Relaxed structures from a DFT study of the etch step (*Ge)SiF3 + H2O(g) → *GeH + SiF3(OH)(g) (H2O breaking the last Si-Ge back bond) on Ge(111), with one H on each top Ge atom

They can include metastable forms, forms that only their symmetry keeps from distorting, and reference structures, such as a clean host or a free molecule. Many lattices were held, and may come from another functional. Learned potentials proposed many of the starting structures, and made any amorphous part.

A slab (3 F, 54 Ge, 17 H and 1 Si atoms), relaxed in r2SCAN+rVV10 with the first 27 atoms held:
75
Lattice="11.9997 0 0 -5.9999 10.3921 0 0 0 25" pbc="T T F"
H 0 0 6
H 4 0 6
H 8 0 6
H -2 3.464 6
H 2 3.464 6
H 6 3.464 6
H -4 6.928 6
H 0 6.928 6
H 4 6.928 6
Ge 0 0 7.541
Ge 4 0 7.541
Ge 8 0 7.541
Ge -2 3.464 7.541
Ge 2 3.464 7.541
Ge 6 3.464 7.541
Ge -4 6.928 7.541
Ge 0 6.928 7.541
Ge 4 6.928 7.541
Ge 0 2.309 8.358
Ge 4 2.309 8.358
Ge 8 2.309 8.358
Ge -2 5.773 8.358
Ge 2 5.773 8.358
Ge 6 5.773 8.358
Ge -4 9.237 8.358
Ge 0 9.237 8.358
Ge 4 9.237 8.358
Ge 0.011 2.315 10.797
Ge 4.01 2.312 10.795
Ge 8.011 2.313 10.796
Ge -1.989 5.778 10.796
Ge 2.009 5.778 10.797
Ge 6.013 5.778 10.796
Ge -3.987 9.246 10.795
Ge 0.009 9.244 10.794
Ge 4.013 9.247 10.797
Ge 2.012 1.16 11.619
Ge 6.012 1.159 11.615
Ge 10.013 1.162 11.621
Ge 0.012 4.623 11.619
Ge 4.013 4.621 11.608
Ge 8.014 4.622 11.615
Ge -1.987 8.087 11.612
Ge 2.013 8.09 11.608
Ge 6.015 8.089 11.61
Ge 2.011 1.157 14.063
Ge 6.01 1.157 14.058
Ge 10.01 1.16 14.066
Ge 0.013 4.621 14.063
Ge 4.013 4.607 14.051
Ge 8.014 4.622 14.059
Ge -1.99 8.088 14.054
Ge 1.998 8.094 14.051
Ge 6.02 8.093 14.054
Ge 4.012 0.001 14.848
Ge 6.019 3.465 14.847
Ge -3.986 6.929 14.846
Ge 0.007 6.93 14.846
Ge 4.008 6.929 14.81
Ge 0.011 0.006 14.852
Ge 8.011 0.006 14.85
Ge -1.986 3.468 14.851
Ge 2.012 3.465 14.851
H -1.987 3.467 16.4
H 2.021 3.463 16.4
H 6.011 3.462 16.396
H -3.987 6.933 16.395
H 0.01 6.936 16.395
H -5.984 10.388 16.4
H -1.986 10.389 16.397
H 2.006 10.386 16.399
Si 3.997 6.921 17.167
F 5.241 6.146 17.768
F 2.701 6.226 17.755
F 4.038 8.386 17.768

A slab (3 F, 54 Ge, 17 H and 1 Si atoms), relaxed in r2SCAN+rVV10 with the first 27 atoms held:
75
Lattice="11.9997 0 0 -5.9999 10.3921 0 0 0 25" pbc="T T F"
H 0 0 6
H 4 0 6
H 8 0 6
H -2 3.464 6
H 2 3.464 6
H 6 3.464 6
H -4 6.928 6
H 0 6.928 6
H 4 6.928 6
Ge 0 0 7.541
Ge 4 0 7.541
Ge 8 0 7.541
Ge -2 3.464 7.541
Ge 2 3.464 7.541
Ge 6 3.464 7.541
Ge -4 6.928 7.541
Ge 0 6.928 7.541
Ge 4 6.928 7.541
Ge 0 2.309 8.358
Ge 4 2.309 8.358
Ge 8 2.309 8.358
Ge -2 5.773 8.358
Ge 2 5.773 8.358
Ge 6 5.773 8.358
Ge -4 9.237 8.358
Ge 0 9.237 8.358
Ge 4 9.237 8.358
Ge 0.014 2.319 10.797
Ge 4.015 2.317 10.795
Ge 8.015 2.316 10.798
Ge -1.988 5.782 10.797
Ge 2.011 5.781 10.796
Ge 6.019 5.781 10.796
Ge 0.01 9.247 10.795
Ge 4.016 9.249 10.796
Ge -3.981 9.251 10.795
Ge 2.017 1.166 11.617
Ge 6.016 1.163 11.617
Ge 10.017 1.164 11.62
Ge 0.014 4.627 11.62
Ge 4.017 4.627 11.607
Ge 8.017 4.624 11.62
Ge -1.985 8.091 11.617
Ge 2.014 8.093 11.605
Ge 6.021 8.093 11.607
Ge 4.023 4.61 14.05
Ge 2.007 8.097 14.047
Ge 6.034 8.096 14.049
Ge 2.023 1.163 14.061
Ge 6.023 1.159 14.061
Ge 10.022 1.162 14.065
Ge 0.023 4.627 14.065
Ge 8.023 4.625 14.064
Ge -1.981 8.094 14.06
Ge 0.024 0.008 14.848
Ge 4.024 0.009 14.85
Ge 6.026 3.468 14.85
Ge 0.018 6.935 14.848
Ge 4.021 6.934 14.802
Ge 8.024 0.007 14.852
Ge -1.975 3.47 14.851
Ge 2.022 3.471 14.853
Ge -3.975 6.932 14.851
H 4.024 0.004 16.399
H -1.976 3.467 16.4
H 2.032 3.467 16.401
H 6.014 3.466 16.398
H -3.98 6.939 16.399
H 0.025 6.943 16.396
H -5.972 10.386 16.397
H 2.017 10.386 16.4
Si 4.009 6.929 17.157
F 2.764 6.144 17.743
F 5.303 6.245 17.763
F 3.944 8.393 17.757

A slab (3 F, 54 Ge, 17 H and 1 Si atoms), relaxed in r2SCAN+rVV10 with the first 27 atoms held:
75
Lattice="11.9997 0 0 -5.9999 10.3921 0 0 0 25" pbc="T T F"
H 0 0 6
H 4 0 6
H 8 0 6
H -2 3.464 6
H 2 3.464 6
H 6 3.464 6
H -4 6.928 6
H 0 6.928 6
H 4 6.928 6
Ge 0 0 7.541
Ge 4 0 7.541
Ge 8 0 7.541
Ge -2 3.464 7.541
Ge 2 3.464 7.541
Ge 6 3.464 7.541
Ge -4 6.928 7.541
Ge 0 6.928 7.541
Ge 4 6.928 7.541
Ge 0 2.309 8.358
Ge 4 2.309 8.358
Ge 8 2.309 8.358
Ge -2 5.773 8.358
Ge 2 5.773 8.358
Ge 6 5.773 8.358
Ge -4 9.237 8.358
Ge 0 9.237 8.358
Ge 4 9.237 8.358
Ge 0.014 2.309 10.796
Ge 4.013 2.304 10.795
Ge 8.014 2.308 10.797
Ge -1.983 5.774 10.796
Ge 2.013 5.773 10.795
Ge 6.018 5.773 10.796
Ge -3.982 9.239 10.796
Ge 0.012 9.24 10.796
Ge 4.016 9.239 10.797
Ge 2.014 1.153 11.619
Ge 6.015 1.155 11.619
Ge 10.016 1.155 11.618
Ge 0.017 4.617 11.617
Ge 4.017 4.615 11.605
Ge 8.019 4.617 11.613
Ge -1.982 8.082 11.619
Ge 2.014 8.084 11.607
Ge 6.019 8.083 11.61
Ge 4.012 4.599 14.048
Ge 2.012 1.147 14.064
Ge 6.01 1.15 14.064
Ge 10.011 1.151 14.061
Ge 0.014 4.612 14.06
Ge 8.015 4.614 14.056
Ge -1.987 8.079 14.063
Ge 1.998 8.086 14.05
Ge 6.024 8.083 14.053
Ge -1.986 3.459 14.848
Ge 2.011 3.455 14.849
Ge 6.017 3.461 14.847
Ge -3.983 6.919 14.85
Ge 4.01 6.922 14.804
Ge 2.013 10.39 14.85
Ge 0.011 6.918 14.85
Ge -5.99 10.387 14.85
Ge -1.987 10.386 14.853
H -1.987 3.459 16.398
H 2.014 3.453 16.396
H 6.009 3.471 16.397
H -3.981 6.919 16.397
H 0.025 6.919 16.4
H -1.987 10.384 16.403
H 2.011 10.388 16.397
H 6.006 10.373 16.4
Si 4.008 6.923 17.168
F 3.51 5.545 17.768
F 5.45 7.183 17.768
F 3.06 8.043 17.764

A slab (3 F, 54 Ge, 19 H, 1 O and 1 Si atoms), relaxed in r2SCAN+rVV10 with the first 27 atoms held:
78
Lattice="11.9997 0 0 -5.9999 10.3921 0 0 0 27.5" pbc="T T F"
H 0 0 6
H 4 0 6
H 8 0 6
H -2 3.464 6
H 2 3.464 6
H 6 3.464 6
H -4 6.928 6
H 0 6.928 6
H 4 6.928 6
Ge 0 0 7.541
Ge 4 0 7.541
Ge 8 0 7.541
Ge -2 3.464 7.541
Ge 2 3.464 7.541
Ge 6 3.464 7.541
Ge -4 6.928 7.541
Ge 0 6.928 7.541
Ge 4 6.928 7.541
Ge 0 2.309 8.358
Ge 4 2.309 8.358
Ge 8 2.309 8.358
Ge -2 5.773 8.358
Ge 2 5.773 8.358
Ge 6 5.773 8.358
Ge -4 9.237 8.358
Ge 0 9.237 8.358
Ge 4 9.237 8.358
Ge 0 2.309 10.789
Ge 3.999 2.309 10.793
Ge 7.998 2.311 10.793
Ge -2.003 5.773 10.793
Ge 1.998 5.783 10.801
Ge 6.002 5.772 10.795
Ge -3.999 9.24 10.793
Ge 0.006 9.234 10.798
Ge 3.991 9.234 10.801
Ge 2 1.155 11.611
Ge 5.999 1.153 11.605
Ge 10.001 1.155 11.603
Ge 0 4.618 11.601
Ge 4 4.619 11.607
Ge 8.001 4.617 11.621
Ge -1.998 8.083 11.604
Ge 6.001 8.083 11.607
Ge 1.999 8.083 11.659
Ge 5.998 1.154 14.043
Ge 10.002 1.157 14.041
Ge -0.002 4.615 14.038
Ge -2.001 8.082 14.042
Ge 2.003 1.15 14.054
Ge 4.001 4.609 14.05
Ge 8 4.619 14.067
Ge 1.978 8.096 14.126
Ge 6.009 8.086 14.051
Ge -0.001 0.003 14.844
Ge -1.994 3.461 14.835
Ge 1.995 3.462 14.838
Ge 6.002 3.454 14.846
Ge -3.991 6.93 14.848
Ge 4 6.927 14.837
Ge -1.994 10.386 14.836
Ge 8.004 0.032 14.857
Ge -0.024 6.907 14.854
H 8.022 0.136 16.398
H 5.997 3.421 16.392
H -1.98 3.458 16.386
H 1.997 3.47 16.388
H -0.103 6.837 16.394
H -3.959 6.953 16.393
H -1.986 10.376 16.385
H 5.995 10.389 16.393
Si 4.298 6.774 17.169
F 5.661 6.005 17.447
O 1.578 8.318 17.657
F 4.455 8.162 17.928
F 3.199 5.939 17.958
H 1.432 7.534 18.198
H 2.144 8.882 18.194

A slab (3 F, 54 Ge, 19 H, 1 O and 1 Si atoms), relaxed in r2SCAN+rVV10 with the first 27 atoms held:
78
Lattice="11.9997 0 0 -5.9999 10.3921 0 0 0 27.5" pbc="T T F"
H 0 0 6
H 4 0 6
H 8 0 6
H -2 3.464 6
H 2 3.464 6
H 6 3.464 6
H -4 6.928 6
H 0 6.928 6
H 4 6.928 6
Ge 0 0 7.541
Ge 4 0 7.541
Ge 8 0 7.541
Ge -2 3.464 7.541
Ge 2 3.464 7.541
Ge 6 3.464 7.541
Ge -4 6.928 7.541
Ge 0 6.928 7.541
Ge 4 6.928 7.541
Ge 0 2.309 8.358
Ge 4 2.309 8.358
Ge 8 2.309 8.358
Ge -2 5.773 8.358
Ge 2 5.773 8.358
Ge 6 5.773 8.358
Ge -4 9.237 8.358
Ge 0 9.237 8.358
Ge 4 9.237 8.358
Ge -0.001 2.31 10.794
Ge 3.999 2.311 10.795
Ge 7.999 2.311 10.795
Ge -2 5.772 10.794
Ge 2.003 5.772 10.798
Ge 5.999 5.774 10.796
Ge -4 9.24 10.791
Ge 0.002 9.239 10.795
Ge 4.001 9.239 10.796
Ge 2 1.155 11.611
Ge 6 1.156 11.611
Ge 10 1.156 11.613
Ge 0.003 4.619 11.614
Ge 4.003 4.616 11.623
Ge 8.001 4.619 11.614
Ge -1.999 8.084 11.604
Ge 2.002 8.082 11.618
Ge 6.004 8.085 11.61
Ge -2.007 8.087 14.046
Ge 1.998 1.152 14.053
Ge 6.002 1.156 14.054
Ge 10.002 1.156 14.057
Ge 0.006 4.608 14.059
Ge 4.001 4.613 14.069
Ge 8.001 4.62 14.058
Ge 2.013 8.089 14.066
Ge 6.004 8.087 14.051
Ge 4.002 0.001 14.838
Ge -1.998 3.465 14.847
Ge -4 6.928 14.846
Ge -0.001 6.928 14.815
Ge 4.015 6.925 14.836
Ge 0 -0.001 14.851
Ge 8.003 0.007 14.851
Ge 2.004 3.455 14.856
Ge 6.006 3.462 14.852
H 8.005 0.015 16.399
H 1.995 3.424 16.401
H -1.986 3.469 16.397
H 6.013 3.456 16.402
H -3.998 6.93 16.396
H -0.042 6.925 16.376
H 4.055 6.937 16.377
H -1.992 10.38 16.388
H 5.998 10.383 16.401
H 1.049 8.013 17.607
F 2.255 5.502 18.037
O 1.844 8.105 18.144
Si 2.43 6.814 18.891
F 3.955 7.05 19.158
F 1.738 6.553 20.275

A slab (3 F, 54 Ge, 19 H, 1 O and 1 Si atoms), relaxed in r2SCAN+rVV10 with the first 27 atoms held:
78
Lattice="11.9997 0 0 -5.9999 10.3921 0 0 0 27.5" pbc="T T F"
H 0 0 6
H 4 0 6
H 8 0 6
H -2 3.464 6
H 2 3.464 6
H 6 3.464 6
H -4 6.928 6
H 0 6.928 6
H 4 6.928 6
Ge 0 0 7.541
Ge 4 0 7.541
Ge 8 0 7.541
Ge -2 3.464 7.541
Ge 2 3.464 7.541
Ge 6 3.464 7.541
Ge -4 6.928 7.541
Ge 0 6.928 7.541
Ge 4 6.928 7.541
Ge 0 2.309 8.358
Ge 4 2.309 8.358
Ge 8 2.309 8.358
Ge -2 5.773 8.358
Ge 2 5.773 8.358
Ge 6 5.773 8.358
Ge -4 9.237 8.358
Ge 0 9.237 8.358
Ge 4 9.237 8.358
Ge 0.004 2.305 10.795
Ge 4.002 2.301 10.801
Ge 7.994 2.303 10.797
Ge -2.001 5.773 10.783
Ge 2 5.773 10.794
Ge 5.997 5.771 10.794
Ge -4 9.242 10.796
Ge -0.003 9.243 10.798
Ge 4 9.238 10.794
Ge 2.002 1.155 11.638
Ge 5.999 1.153 11.649
Ge 10.001 1.154 11.612
Ge -0.003 4.617 11.595
Ge 4 4.61 11.613
Ge 8.003 4.617 11.592
Ge -2.001 8.078 11.601
Ge 1.999 8.083 11.606
Ge 6.002 8.082 11.607
Ge -0.003 4.617 14.028
Ge 8.009 4.619 14.024
Ge -1.999 8.087 14.038
Ge 1.987 8.088 14.05
Ge 2.003 1.154 14.09
Ge 5.996 1.156 14.104
Ge 9.999 1.153 14.053
Ge 4.006 4.593 14.06
Ge 6.019 8.086 14.051
Ge -1.996 3.466 14.826
Ge -3.984 6.917 14.831
Ge -0.007 6.919 14.83
Ge 4.004 6.922 14.795
Ge 1.983 3.473 14.851
Ge 6.03 3.477 14.856
Ge -2.001 10.377 14.869
Ge 2.007 10.391 14.861
Ge 5.994 10.391 14.854
H -1.994 3.478 16.376
H 1.912 3.531 16.394
H 6.119 3.551 16.394
H -3.984 6.906 16.38
H -0.002 6.911 16.379
H -2.004 10.277 16.41
H 2.035 10.37 16.409
H 5.98 10.373 16.404
Si 4.012 6.862 17.153
O 4.146 2.343 17.466
H 4.1 3.285 17.671
F 4 5.368 17.718
F 5.29 7.544 17.793
F 2.751 7.566 17.8
H 3.482 1.938 18.034

A slab (3 F, 54 Ge, 19 H, 1 O and 1 Si atoms), relaxed in r2SCAN+rVV10 with the first 27 atoms held:
78
Lattice="11.9997 0 0 -5.9999 10.3921 0 0 0 27.5" pbc="T T F"
H 0 0 6
H 4 0 6
H 8 0 6
H -2 3.464 6
H 2 3.464 6
H 6 3.464 6
H -4 6.928 6
H 0 6.928 6
H 4 6.928 6
Ge 0 0 7.541
Ge 4 0 7.541
Ge 8 0 7.541
Ge -2 3.464 7.541
Ge 2 3.464 7.541
Ge 6 3.464 7.541
Ge -4 6.928 7.541
Ge 0 6.928 7.541
Ge 4 6.928 7.541
Ge 0 2.309 8.358
Ge 4 2.309 8.358
Ge 8 2.309 8.358
Ge -2 5.773 8.358
Ge 2 5.773 8.358
Ge 6 5.773 8.358
Ge -4 9.237 8.358
Ge 0 9.237 8.358
Ge 4 9.237 8.358
Ge 0.003 2.309 10.794
Ge 4.003 2.31 10.797
Ge 8.003 2.309 10.794
Ge -1.998 5.777 10.789
Ge 2.007 5.77 10.798
Ge 5.997 5.77 10.798
Ge -3.995 9.24 10.794
Ge 0.001 9.239 10.794
Ge 4.002 9.24 10.795
Ge 2.004 1.155 11.615
Ge 6.005 1.154 11.616
Ge 10.005 1.155 11.617
Ge 0.001 4.621 11.603
Ge 4.003 4.612 11.639
Ge 8.005 4.62 11.601
Ge -1.996 8.083 11.614
Ge 2.003 8.082 11.606
Ge 6.005 8.083 11.606
Ge 0 4.62 14.041
Ge 8.009 4.619 14.037
Ge 1.993 8.085 14.049
Ge 6.017 8.088 14.05
Ge 2.003 1.151 14.056
Ge 6.007 1.15 14.058
Ge 10.005 1.153 14.061
Ge 4.007 4.583 14.096
Ge -1.995 8.088 14.057
Ge 4.005 0.003 14.849
Ge -1.994 3.467 14.836
Ge -3.989 6.921 14.841
Ge 0.001 6.922 14.846
Ge 4.008 6.92 14.805
Ge 0.005 0.001 14.853
Ge 1.979 3.456 14.85
Ge 6.036 3.454 14.853
Ge 2.008 10.39 14.852
H 4.007 -0.001 16.396
H 1.897 3.444 16.391
H 6.116 3.444 16.393
H -1.994 3.476 16.385
H 0.013 6.92 16.394
H 8.004 6.915 16.39
H -5.985 10.386 16.401
H 2.009 10.379 16.399
Si 3.996 7.013 17.154
F 3.991 8.505 17.686
F 2.721 6.315 17.802
F 5.255 6.315 17.831
O 4.001 3.563 17.925
H 3.215 4.029 18.229
H 4.731 4.077 18.288

A slab (3 F, 54 Ge, 19 H, 1 O and 1 Si atoms), relaxed in r2SCAN+rVV10 with the first 27 atoms held:
78
Lattice="11.9997 0 0 -5.9999 10.3921 0 0 0 27.5" pbc="T T F"
H 0 0 6
H 4 0 6
H 8 0 6
H -2 3.464 6
H 2 3.464 6
H 6 3.464 6
H -4 6.928 6
H 0 6.928 6
H 4 6.928 6
Ge 0 0 7.541
Ge 4 0 7.541
Ge 8 0 7.541
Ge -2 3.464 7.541
Ge 2 3.464 7.541
Ge 6 3.464 7.541
Ge -4 6.928 7.541
Ge 0 6.928 7.541
Ge 4 6.928 7.541
Ge 0 2.309 8.358
Ge 4 2.309 8.358
Ge 8 2.309 8.358
Ge -2 5.773 8.358
Ge 2 5.773 8.358
Ge 6 5.773 8.358
Ge -4 9.237 8.358
Ge 0 9.237 8.358
Ge 4 9.237 8.358
Ge -0.002 2.314 10.793
Ge 3.999 2.313 10.784
Ge 7.999 2.31 10.793
Ge -2.002 5.772 10.793
Ge 2.001 5.777 10.798
Ge 5.997 5.773 10.797
Ge -4.005 9.23 10.797
Ge 0.004 9.23 10.798
Ge 4.002 9.233 10.801
Ge 2.002 1.153 11.587
Ge 5.997 1.152 11.593
Ge 10.001 1.153 11.611
Ge 0.001 4.622 11.614
Ge 3.999 4.617 11.613
Ge 7.999 4.618 11.612
Ge -1.999 8.079 11.612
Ge 2.008 8.081 11.637
Ge 5.997 8.076 11.638
Ge 2.021 1.174 14.018
Ge 5.977 1.172 14.026
Ge 9.998 1.163 14.057
Ge 0.001 4.617 14.056
Ge 3.997 4.625 14.055
Ge 7.994 4.615 14.053
Ge -2.002 8.08 14.054
Ge 2.002 8.074 14.092
Ge 5.998 8.073 14.093
Ge 0.029 0.02 14.797
Ge 7.974 0.018 14.804
Ge -2.001 3.47 14.845
Ge 2 3.465 14.845
Ge 5.997 3.465 14.848
Ge -2.002 10.391 14.828
Ge -3.991 6.919 14.86
Ge -0.009 6.922 14.857
Ge 4.001 6.919 14.908
H 3.998 0.017 16.377
H 0.108 0.092 16.356
H 7.914 0.085 16.363
H 1.981 3.421 16.389
H 6.025 3.43 16.392
H -1.997 3.461 16.395
H -3.974 6.909 16.407
H -0.018 6.914 16.405
H 4.805 9.58 17.135
H 3.257 9.581 17.154
Si 4.009 6.593 17.263
F 3.988 4.993 17.381
O 4.033 9.05 17.381
F 5.346 6.944 18.035
F 2.689 6.978 18.05

A slab (3 F, 54 Ge, 19 H, 1 O and 1 Si atoms), relaxed in r2SCAN+rVV10 with the first 27 atoms held:
78
Lattice="11.9997 0 0 -5.9999 10.3921 0 0 0 27.5" pbc="T T F"
H 0 0 6
H 4 0 6
H 8 0 6
H -2 3.464 6
H 2 3.464 6
H 6 3.464 6
H -4 6.928 6
H 0 6.928 6
H 4 6.928 6
Ge 0 0 7.541
Ge 4 0 7.541
Ge 8 0 7.541
Ge -2 3.464 7.541
Ge 2 3.464 7.541
Ge 6 3.464 7.541
Ge -4 6.928 7.541
Ge 0 6.928 7.541
Ge 4 6.928 7.541
Ge 0 2.309 8.358
Ge 4 2.309 8.358
Ge 8 2.309 8.358
Ge -2 5.773 8.358
Ge 2 5.773 8.358
Ge 6 5.773 8.358
Ge -4 9.237 8.358
Ge 0 9.237 8.358
Ge 4 9.237 8.358
Ge 0.001 2.309 10.789
Ge 3.998 2.31 10.792
Ge 8 2.312 10.793
Ge -2.002 5.772 10.793
Ge 1.999 5.783 10.801
Ge 6.002 5.773 10.795
Ge -4.001 9.24 10.792
Ge 0.009 9.232 10.797
Ge 3.991 9.234 10.801
Ge 2 1.156 11.613
Ge 6 1.153 11.6
Ge 10.003 1.155 11.604
Ge 0.002 4.616 11.605
Ge 4.001 4.62 11.608
Ge 8.001 4.618 11.621
Ge -1.998 8.083 11.6
Ge 5.999 8.083 11.608
Ge 2.001 8.082 11.663
Ge 5.998 1.159 14.037
Ge 10.003 1.158 14.042
Ge -0.001 4.614 14.043
Ge -2.004 8.083 14.036
Ge 2.002 1.154 14.056
Ge 4.003 4.609 14.052
Ge 7.999 4.619 14.068
Ge 1.979 8.096 14.132
Ge 6.01 8.085 14.052
Ge -0.001 0.002 14.844
Ge -1.996 3.462 14.841
Ge 1.999 3.465 14.845
Ge 4.003 6.926 14.841
Ge -1.993 10.388 14.83
Ge 8.003 0.035 14.852
Ge 6.003 3.455 14.851
Ge -3.99 6.93 14.85
Ge -0.027 6.91 14.852
H 8.02 0.14 16.393
H 5.997 3.414 16.397
H -1.989 3.456 16.391
H 2.004 3.466 16.394
H -0.11 6.845 16.393
H -3.959 6.954 16.396
H -1.991 10.386 16.378
H 5.998 10.388 16.393
Si 4.322 6.739 17.17
F 5.681 5.954 17.417
O 1.666 8.283 17.643
F 3.226 5.897 17.958
F 4.505 8.108 17.961
H 1.521 7.485 18.163
H 2.296 8.796 18.161
